DFT results

Ag2LiAsTe2Se2 (space group C2, #5) | HSE06 | harmonic mean of the directional hole effective masses 0.338 m₀ | energy of mixing ΔE_mix (reference states: Ag2LiAsSe4 and Ag2LiAsTe4, both in space group I-4) 8.409 meV per atom
Pb2HgSSe2 (space group P3m1) | N12 | harmonic mean of the directional hole effective masses 0.675 m₀
Ba4AsSe2Cl (space group P2/m, #10) | GLLB-SC | harmonic mean of the directional hole effective masses 0.582 m₀
LiHfIrGe (space group F-43m) | r²SCAN | harmonic mean of the directional hole effective masses 0.615 m₀
K2CaI4 (space group C2/m) | PBEsol | harmonic mean of the directional hole effective masses 0.908 m₀ | polycrystalline shear modulus in the Voigt-Reuss-Hill approximation 6.91 GPa | Young's modulus E in the Hill approximation 17.41 GPa | highest Γ-point phonon frequency of the simulation cell 181.8 cm-1 | isotropic Poisson ratio (VRH) 0.259 | aggregate compressional wave velocity V_P 2.411 km s⁻¹
Au3VTe4 (space group P-43m, #215) | rev-vdW-DF2 | harmonic mean of the directional hole effective masses 0.311 m₀ | polycrystalline shear modulus in the Voigt-Reuss-Hill approximation 13.24 GPa | Young's modulus E in the Hill approximation 34.12 GPa | elastic stiffness c11 42.64 GPa | elastic stiffness c12 19.13 GPa
Ag3GaP2O8 (space group C2/m, #12) | LDA (remark: doubtful) | harmonic mean of the directional hole effective masses 2.946 m₀
MgHfO3 (space group R-3) | LDA (VWN) (remark: doubtful) | harmonic mean of the directional hole effective masses 2.044 m₀
Ca4PBiBrCl (space group P2/m, #10) | LDA | harmonic mean of the directional hole effective masses 0.318 m₀ | highest Γ-point phonon frequency of the simulation cell 259.7 cm-1
ordered Mg0.2Cd0.8Se (space group I-4m2, #119) | MGGAC | harmonic mean of the directional hole effective masses 0.454 m₀
NaLiBe2Sb2 (space group P-3m1, #164) | WC | harmonic mean of the directional hole effective masses 0.299 m₀
HInS2 (space group R3m, #160) | rMGGAC (remark: doubtful: the run may have ended in a false, metastable or unconverged electronic or spin state) | harmonic mean of the directional hole effective masses 1.035 m₀
NbVO5 (space group Ama2, #40) | HLE16 (remark: doubtful) | harmonic mean of the directional hole effective masses 4.151 m₀
LiGeNO (space group R3m, #160) | r²SCAN (remark: doubtful) | harmonic mean of the directional hole effective masses 1.305 m₀
CaN6 (space group P2_1/m, #11) | PBEsol (remark: doubtful) | harmonic mean of the directional hole effective masses 3.116 m₀
BaMgTiSe4 (space group P4/nbm) | PBEsol | harmonic mean of the directional hole effective masses 1.110 m₀ | polycrystalline shear modulus in the Voigt-Reuss-Hill approximation 11.17 GPa | Young's modulus E in the Hill approximation 29.39 GPa | elastic stiffness c11 49.24 GPa | elastic stiffness c12 12.88 GPa
ZnCd3Se2Te2 (space group Cmm2, #35) | mTASK | harmonic mean of the directional hole effective masses 0.325 m₀
Cs2Mg2Au2Se3S (space group Cm, #8) | PBEsol (remark: doubtful) | harmonic mean of the directional hole effective masses 0.462 m₀
NbOCl2Br (space group C2/m, #12) | HSE06+D3(BJ) (remark: doubtful) | harmonic mean of the directional hole effective masses 3.236 m₀
Re2MoS5Se (space group Cm, #8) | r²SCAN | harmonic mean of the directional hole effective masses 1.614 m₀
TlSb2O4Br (space group P4/mmm, #123) | r²SCAN | harmonic mean of the directional hole effective masses 0.803 m₀ | median optical transition energy 5.750 eV
Ti3S5O (space group P31m, #157) | rVV10 | harmonic mean of the directional hole effective masses 0.404 m₀ | polycrystalline shear modulus in the Voigt-Reuss-Hill approximation 24.35 GPa | Young's modulus E in the Hill approximation 61.08 GPa | highest Γ-point phonon frequency of the simulation cell 446.5 cm-1 | isotropic Poisson ratio (VRH) 0.254
Ba4PI4Br (space group C2/m, #12) | PBEsol | harmonic mean of the directional hole effective masses 0.916 m₀ | polycrystalline shear modulus in the Voigt-Reuss-Hill approximation 6.77 GPa | Young's modulus E in the Hill approximation 17.62 GPa | highest Γ-point phonon frequency of the simulation cell 193.4 cm-1 | isotropic Poisson ratio (VRH) 0.301 | aggregate compressional wave velocity V_P 2.327 km s⁻¹
LaYO2H2 (space group P-4m2), 1 + 1 superlattice | HSE06 | harmonic mean of the directional hole effective masses 1.561 m₀ | polycrystalline shear modulus in the Voigt-Reuss-Hill approximation 68.78 GPa | Young's modulus E in the Hill approximation 173.3 GPa | isotropic Poisson ratio (VRH) 0.260 | aggregate compressional wave velocity V_P 6.302 km s⁻¹ | shear sound speed (polycrystalline) 3.591 km s⁻¹
Zn6SSe2Te3 (space group P3m1, #156) | PBEsol | harmonic mean of the directional hole effective masses 0.241 m₀ | polycrystalline shear modulus in the Voigt-Reuss-Hill approximation 25.62 GPa | Young's modulus E in the Hill approximation 66.89 GPa | elastic stiffness c11 92.49 GPa | elastic stiffness c12 41.86 GPa
BaYNO (space group P4/mmm) | r²SCAN | harmonic mean of the directional hole effective masses 0.258 m₀
MgPb3S2Se2 (space group R3m, #160) | r²SCAN | harmonic mean of the directional hole effective masses 0.197 m₀
GaAl2As2P (space group Cm, #8) | rev-vdW-DF2 | harmonic mean of the directional hole effective masses 0.242 m₀
GaVO4 (space group Cmcm, #63) | PBEsol+U | harmonic mean of the directional hole effective masses 1.762 m₀ | polycrystalline shear modulus in the Voigt-Reuss-Hill approximation 58.29 GPa | Young's modulus E in the Hill approximation 147.2 GPa | highest Γ-point phonon frequency of the simulation cell 942.9 cm-1 | isotropic Poisson ratio (VRH) 0.262 | aggregate compressional wave velocity V_P 6.384 km s⁻¹
InAlGa2Sb4 (space group Amm2, #38) | TASK | harmonic mean of the directional hole effective masses 0.116 m₀
CsRbInGaO4 (space group I-4, #82) | r2SCAN+D4 | harmonic mean of the directional hole effective masses 2.239 m₀ | highest Γ-point phonon frequency of the simulation cell 743.3 cm-1 | energy of mixing ΔE_mix (reference states: CsRbGa2O4 and CsRbIn2O4, both in space group I-4) 6.543 meV per atom
Cd5ZnS4Te2 (space group Cm, #8) | r²SCAN | harmonic mean of the directional hole effective masses 0.338 m₀ | highest Γ-point phonon frequency of the simulation cell 294.6 cm-1